| Crystal | Space group | System | Method | Remark | Result |
|---|---|---|---|---|---|
| SrCuAs | P6₃/mmc | - | r2SCAN meta-GGA | - | volume 22.3 Å³ per atom |
| Au3Ag3Al2 | P-62m | - | MS-PBEl | - | density of states within about 0.2 eV of the Fermi level 0.234 states/eV per atom |
| Ga₂Te₅ | I4/m | Cl substituting for Ga, 1 in 8 | HSE06 hybrid DFT | doubtful: it includes the strain energy of another functional's geometry | substitution energy 2.74 eV |
| Ta2RuCoSi2 | R-3m | (11-20) surface, 5.9 Å film | HISS+SOC | - | calculated band gap 0.00 eV |
| C | R-3m | Si substituting for C (site 1 of 2), 1 in 64 | r2SCAN+rVV10 | doubtful | substitution energy 4.09 eV |
| MgPb₂SSe₂ | P3m1 | neutral missing Mg atom, 24-atom cell, from the pure elements | HSE06 hybrid DFT | doubtful: it includes the strain energy of another functional's geometry | formation energy 3.82 eV |
| Ir₄Ni₅ | I4/mmm | - | DFT-LDA | - | density of states within about 0.4 eV of the Fermi level 1.496 states/eV per atom |
| ordered LaIn₀.₂₅Ga₀.₇₅ | R3̄m | - | DFT (PBEsol) | - | lowest optical phonon at the zone centre (negative if imaginary) 56.33 cm⁻¹ |